First-principles data

* NpNiMgO6 (space group C2/c, #15): HSE06 theoretical Eg 2.30 eV
* SrCuAlSe3 (space group P21/m): HSE06 theoretical Eg 1.76 eV
* GaAuV6 (space group Pm-3, #200): r2SCAN theoretical Eg 0.00 eV
* Th3PN3 (space group R-3, #148): HSE06 theoretical Eg 1.13 eV
* RaSn3S4 (space group Pm): r2SCAN+rVV10 theoretical Eg 1.05 eV
* YRaKB6O12 (space group R3, #146): HSE06 theoretical Eg 6.87 eV
* AlNi2O4 (space group Fd-3m, #227): HSE06 theoretical Eg 0.00 eV
* Ru5MoSi4 (space group P4/mmm, #123): HSE06 theoretical Eg 0.00 eV